First-principles data

| Compound | Symmetry | System | Functional | Remark | Result |
|---|---|---|---|---|---|
| Ga₃InSe₄ | Cm, monoclinic | freestanding sheet, 1-layer-thick film | r²SCAN+D3(BJ) | doubtful | ionisation energy 6.2 eV |
| Si₂V₂W | - | slab cut parallel to the (100) plane, ≈10-Å-thick layer with the outermost V substituted by Mo, indices in the ordered crystal's lattice basis | DFT-PBEsol | - | mean nearest-neighbor separation 2.431 angstrom; out-of-plane distance between the outermost atoms 8.417 angstrom; minimum distance d_min from a substitution site to any atom in the rest of the slab 2.403 angstrom |
| Zr5Ta3C4 | Cm | - | DFT (r2SCAN) | doubtful: the cell and its end members may not have kept one structure | alloy formation enthalpy from the P3̄m1 parent compounds Ta₂C and Zr₂C 53.05 meV per atom |
| Ge₆SiSn | R3, rhombohedral | neutral point defect V_Sn, 32-atom simulation cell, with respect to the elemental phases | DFT (r2SCAN) | - | E_f 1.7 eV |
| Au4Sn2Bi3 | C2/m | (010) surface, 4.2 Å film | DFT-PBEsol | - | DOS within ~0.2 eV of E_F 0.563 states/eV per atom |
| K2HgTe2 | C2/m | (010) surface, 7.0 Å film | hybrid DFT (HSE06) | - | EA 2.6 eV |
| Pt₂W | Immm, orthorhombic | - | DFT-PBEsol | - | V/N 15 Å³ per atom |
| Fe₆Ni₄PdPt | P4mm, tetragonal | - | DFT-PBEsol | - | DOS within ~0.4 eV of E_F 0.804 states/eV per atom; spin polarization near E_F -43.27 %; highest spin magnetic moment among all atomic sites 2.753 μ_B |
| CuMn₂S₄ | I4₁/amd, tetragonal | point defect Zn_Mn, 1 of 8 replaced | hybrid DFT (HSE06) | - | DOS within ~0.4 eV of E_F 0.224 states/eV per atom; spin polarization near E_F 97.31 %; total spin moment m_s of the cell 23 μ_B; highest spin magnetic moment among all atomic sites 4.054 μ_B |
| Pd₄Sc₂YZn | R3̄m, rhombohedral | point defect Ga_Zn, 1 of 4 replaced | MACE-MPA-0 (machine-learned potential) | - | substitution energy E_sub -0.3 eV |
| ScZr7 | Immm | (010) surface, 9.8 Å film | DFT (r2SCAN) | - | DOS within ~0.2 eV of E_F 1.142 states/eV per atom |
| V2MoRu3 | P4/mmm | - | hybrid DFT (HSE06) | - | DOS within ~0.4 eV of E_F 0.789 states/eV per atom |
| Ta8Rh | I4/mmm | (100) surface, 9.7 Å film | r²SCAN+SOC | doubtful: it includes the strain energy of another functional's geometry | surface energy per unit area 3.2 J/m² |
| Pt₂Se₈SnTa | Pm, monoclinic | freestanding sheet, 1-layer-thick film | rVV10 | - | WF 5.2 eV |
| Pd₂SnTm | Fm3̄m, cubic | - | PBEsol+SOC | - | magnetization M 0.3 μB per atom |
| (100)-oriented Mo₅Ta₃ surface | I4mm, tetragonal | thickness t = 4.5 Å | DFT (r2SCAN) | - | WF 4.5 eV |
| AuGa₄Pd₃Sr₂ | P4̄m2, tetragonal | point defect Al_Ga (site 1 of 3), 1 of 16 replaced | DFT (r2SCAN) | - | substitution energy E_sub -0.1 eV |
| BaSr2AlO4F | I4/mcm | Y substituting for Sr, 1 in 8 | BLYP | doubtful: it includes the strain energy of another functional's geometry | substitution energy E_sub 1.9 eV |
| Ta4GaB | P4/mcc | (101) surface, 9.6 Å film | DFT (LDA) | - | WF 4.1 eV |
| Fe₂S₂Tl | I4/mmm, tetragonal | neutral point defect S_Tl, periodic cell with 25 atoms | DFT-PBEsol | - | DOS within ~0.4 eV of E_F 0.491 states/eV per atom |
| INaO₄ | C2/c, monoclinic | point defect Ca_Na, 1 of 4 replaced | SCAN | doubtful: it includes the strain energy of another functional's geometry | substitution energy E_sub -3.3 eV |
| As₂Ga₄InP₃ | I4̄m2, tetragonal | point defect Ge_As, 1 of 6 replaced | r²SCAN+rVV10 | - | substitution energy E_sub 1.4 eV |
| Al₂CoCu₃Hf₂ | P3m1, trigonal | neutral point defect V_Cu (next to 3 Al, 1 Co, 3 Cu and 4 Hf), periodic cell with 32 atoms | HSE12s | - | DOS within ~0.4 eV of E_F 0.442 states/eV per atom |
| Lu2FeS4 | Fd-3m | - | DFT (r2SCAN) | - | spin polarization near E_F -99.57 %; highest spin magnetic moment among all atomic sites 3.485 μ_B |
| AlAs₂In₂Sb | P1, triclinic | neutral point defect V_As (site 3 of 4), periodic cell with 24 atoms | DFT (LDA) | - | calculated gap between the highest occupied and lowest unoccupied levels 0.000 eV |
| GeSi5 | R3 | neutral Ge vacancy (site 2 of 2), 48-atom cell | hybrid DFT (HSE06) | - | calculated gap between the highest occupied and lowest unoccupied levels 0.000 eV |
| Al₉NiPt₅ | P3m1, trigonal | neutral point defect V_Al (site 8 of 9), periodic cell with 45 atoms | hybrid DFT (HSE06) | - | DOS within ~0.4 eV of E_F 0.212 states/eV per atom |
| (100)-oriented HfNiRhZn surface | I4̄m2, tetragonal | thickness t = 4.0 Å | MACE-MPA-0 (machine-learned potential) | - | surface energy per unit area 1.6 J/m² |
| In6NAs5 | P3m1 | neutral In-on-As antisite (site 5 of 5), 36-atom cell, from the pure elements | SOGGA | - | E_f 2.0 eV |
| AlNbCN | P3m1 | (11-20) surface, 4.8 Å film | DFT (LDA) | - | WF 3.8 eV |
| gamma′-AlPt₃ | - | point defect Au_Pt, 1 of 24 replaced | MACE-MPA-0 (machine-learned potential) | - | substitution energy E_sub 0.7 eV |
| InAl6Sb7 | R3m | neutral Sb vacancy (site 1 of 7), 42-atom cell | DD-PBE0 | doubtful | total spin moment m_s of the cell 0.000 μ_B; highest spin magnetic moment among all atomic sites 0.000 μ_B |